Simulation summary

compound	space group	theory	E_form [eV/atom]
Cd2HgSeTe2	Imm2	DFT-PBEsol	-0.33